We ran r2SCAN meta-GGA on NaLaCr2O8 (I-4m2) and found that its shortest Cr–O distance is 1.64 angstrom, its shortest La–O distance is 2.45 angstrom and its shortest Na–O distance is 2.47 angstrom.
We ran r2SCAN+rVV10 on CaMo2O5(SeO3)2 (P-1) and found that its shear modulus μ is 28.6 GPa, its E-modulus is 70.3 GPa, its transverse contraction ratio is 0.23, its volumetric mass density is 4.22 g/cm^3, its bulk modulus is 34.1 GPa and its universal elastic anisotropy index is 2.3.
When NpHgRbTe3 (Cmcm, No. 63) is calculated with r2SCAN+rVV10, the average Bader charge of Rb is 0.80 e, the average Bader charge of Hg is 0.01 e, the average Bader charge of Np is 1.67 e and the average Bader charge of Te is -0.83 e.
We ran r2SCAN+U on TaV2O6 (Amm2) and found that its shear modulus μ is 111 GPa, its E-modulus is 283 GPa, its transverse contraction ratio is 0.28, its volumetric mass density is 6.55 g/cm^3, its bulk modulus is 212 GPa and its universal elastic anisotropy index is 0.93.
When AgS (Cmcm, No. 63) is calculated with r2SCAN meta-GGA, the mean atomic volume is 22.0 A^3/atom.
When ordered Sn0.75Ge0.25O2 (Immm, No. 71) is calculated with HSE06 hybrid DFT, the calculated direct band gap is 2.88 eV, the calculated band gap with SOC is 2.88 eV and the calculated direct band gap with SOC is 2.88 eV.
When Ga2ZnSr2 (C2/m, No. 12) is calculated with r2SCAN meta-GGA, the CIE 1976 lightness is 76, the CIELAB red-green coordinate a* is 1, the b* is 0.00 and the CIELAB chroma C* is 1.
When V2AtCl5 (Pm, No. 6) is calculated with r2SCAN+U+rVV10, the effective mass of conduction electrons along a direction inclined 8° to the reciprocal lattice vector a* is 5.8 m₀, the electron m* at 8° relative to the c axis is 10 m₀ and the electron effective mass m_e* along the b direction is 46 m₀.
When YNi3Sn2 (P-62m) is calculated with r2SCAN meta-GGA, the unscreened intraband plasma energy is 2.65 eV, the smallest eigenvalue of the unscreened plasma frequency tensor is 1.92 eV, the ħω of the lowest plasmon is 14.39 eV, the localised surface plasmon Q factor (−ε_1/ε_2) for 633 nm light is 0.13, the solar-weighted absorptance of an optically thick sample is 43 % and the visible light transmittance of a 10 nm film is 33 %.
We ran r2SCAN+U on PtCu2O5 (C2/c, No. 15) and found that its shortest Cu–O distance is 1.89 angstrom and its shortest Pt–O distance is 1.92 angstrom.
When FeKF4 (Pnma, No. 62) is calculated with r2SCAN+U shifted to the HSE06 gap, the direct absorption edge (α = 1 μm⁻¹) is 4.97 eV, the calculated excess of the optical onset over the energy gap is 0.03 eV, the direct absorption edge (α = 10 μm⁻¹) is 5.81 eV, the absorption coefficient at 589 nm from direct transitions is 0.00 per μm and the η_max of an ideal 0.5 μm thick solar cell (direct transitions only) is 0.0 %.
When Ni2ScB (P6_222, No. 180) is calculated with r2SCAN meta-GGA, the solar-weighted absorptance of an optically thick sample is 45 %, the visible light transmittance of a 10 nm film is 23 %, the hyperbolic window width is 0.00 eV and the average imaginary part of the interband relative permittivity (800–2500 nm) is 40.
We ran r2SCAN+rVV10 on Bi5Ag2Ca5 (C2/m, No. 12) and found that its E_f is -0.74 eV/atom.
We ran r2SCAN meta-GGA on NpBiLi2Se4 (P2/m, No. 10) and found that its spontaneous magnetization is 0.24 T.
When Ni8GeAs2 (C2/m, No. 12) is calculated with r2SCAN meta-GGA, the CIE 1976 lightness is 78, the CIELAB red-green coordinate a* is 0.00, the b* is 8 and the CIELAB chroma C* is 8.
When Ac2LaCs3Te6 (C2/m, No. 12) is calculated with r2SCAN+rVV10, the mean atomic volume is 44.7 A^3/atom.
We ran r2SCAN+SOC on LiCsSO4 (Pnma, No. 62) and found that its valence-band spin splitting is 0.00 meV, its VB spin-splitting coefficient α is 0.00 eV Å, its spin splitting of the conduction band is 0.00 meV and its conduction-band spin-splitting coefficient α is 0.00 eV Å.
When C8H14CuN4O8 (P2_1/c, No. 14) is calculated with HSE06 hybrid DFT, the calculated E_g is 4.33 eV.
When Tb2Se3 (Pnma, No. 62) is calculated with r2SCAN meta-GGA, the shortest Tb–Se distance is 2.88 angstrom.
When C12H14CuO7P2 (C2/c, No. 15) is calculated with r2SCAN+rVV10, the in-plane electron effective mass is 35 m₀, the n-type DOS effective mass is 11 m₀, the conduction band effective density of states N_c at room temperature is 9.6e+20 cm^-3, the gap to the next-higher conduction band in the same spin channel is 2.34 eV, the hole effective mass m_h* is 35 m₀ and the effective mass of holes within the layers is 24 m₀.
When PaICl6 (P-1, No. 2) is calculated with r2SCAN+rVV10, the mean Pa Bader volume is 17.9 Å3, the mean I Bader volume is 41.9 Å3 and the mean Cl Bader volume is 31.8 Å3.
We ran r2SCAN meta-GGA on AcGeRuO6 (P-31c, No. 163) and found that its in-plane (ab) hole effective mass is 6.2 m₀ and its hole eff. mass (c direction) is 5.4 m₀.
We ran r2SCAN shifted to the HSE06 gap on Ti2AgLa5O7S5 (Pnma, No. 62) and found that its refractive index along the a axis at 589 nm is 2.51, its index of refraction for b-polarized light (589 nm) is 2.52 and its refractive index n in the crystallographic c direction at λ = 589 nm is 2.57.
We ran r2SCAN+rVV10 on ZrLiKSe3 (P2_1/m, No. 11) and found that its average Bader charge of K is 0.82 e, its average Bader charge of Li is 0.86 e, its average Bader charge of Zr is 2.07 e and its average Bader charge of Se is -1.25 e.